Calculated properties

## monoclinic Mn3MoAs3 [C2/m, no. 12]
r2SCAN+rVV10 results
density: 6.99 g/cm³
energy above competing phases: 38 meV/atom
cohesive energy: 4.01 eV/atom
states at Fermi level: 0.43 per eV per atom

## trigonal Cu2C [P-3m1, no. 164]
r²SCAN results
density: 8.09 g/cm³
energy above competing phases: 73 meV/atom
cohesive energy: 5.06 eV/atom
states at Fermi level: 0.21 per eV per atom

## triclinic AlCaC2 [P-1, no. 2]
r2SCAN+rVV10 results
density: 2.88 g/cm³
energy above competing phases: 56 meV/atom
cohesive energy: 5.61 eV/atom
states at Fermi level: 0.03 per eV per atom

## orthorhombic AlMn3Ti2 [Cmcm, no. 63]
r²SCAN results
density: 5.38 g/cm³
cohesive energy: 3.98 eV/atom
states at Fermi level: 0.978 per eV per atom

## monoclinic NiLa2O5 [P21/c, no. 14]
r2SCAN+U results
density: 6.99 g/cm³
energy above competing phases: 82 meV/atom
states at Fermi level: 0.15 per eV per atom

## orthorhombic OsIr2O6 [Pnnm, no. 58]
r²SCAN results
density: 11.65 g/cm³
energy above competing phases: 12 meV/atom
cohesive energy: 5.38 eV/atom
states at Fermi level: 0.38 per eV per atom

## orthorhombic NiFeNbAs [Cmcm, no. 63]
r2SCAN+rVV10 results
density: 8.43 g/cm³
energy above competing phases: 60 meV/atom
cohesive energy: 5.32 eV/atom
states at Fermi level: 0.53 per eV per atom

## rhombohedral WB6 [R-3c, no. 167]
r²SCAN results
density: 7.44 g/cm³
energy above competing phases: 80 meV/atom
cohesive energy: 6.54 eV/atom
states at Fermi level: 0.17 per eV per atom

## CaZnSnN2 [P21/m]
r²SCAN results
density: 5.66 g/cm³
cohesive energy: 3.81 eV/atom

## orthorhombic CoFeTi2Si [Imm2, no. 44]
r²SCAN results
density: 5.85 g/cm³
energy above competing phases: 210 meV/atom
cohesive energy: 5.06 eV/atom
states at Fermi level: 0.75 per eV per atom

## hexagonal ZrZn3O5 [P63/mmc, no. 194]
r²SCAN results
density: 5.87 g/cm³
energy above competing phases: 136 meV/atom
cohesive energy: 4.90 eV/atom

## hexagonal Mn3CrMoSc [P63mc, no. 186]
r²SCAN results
density: 6.61 g/cm³
energy above competing phases: 112 meV/atom
cohesive energy: 3.77 eV/atom
states at Fermi level: 0.69 per eV per atom

## Mn3Fe4F18 [I-43m]
r2SCAN+U+rVV10 results
density: 4.42 g/cm³
energy above competing phases: 133 meV/atom

## orthorhombic CuPtTa [Pnma, no. 62]
r²SCAN results
density: 16.33 g/cm³
energy above competing phases: 43 meV/atom
cohesive energy: 6.27 eV/atom
states at Fermi level: 0.29 per eV per atom

## triclinic MoNi2O5 [P1, no. 1]
r2SCAN+U results
density: 5.70 g/cm³
energy above competing phases: 107 meV/atom

## hexagonal NiVSb [P63/mmc, no. 194]
r²SCAN results
density: 8.42 g/cm³
energy above competing phases: 74 meV/atom
cohesive energy: 4.14 eV/atom
states at Fermi level: 0.91 per eV per atom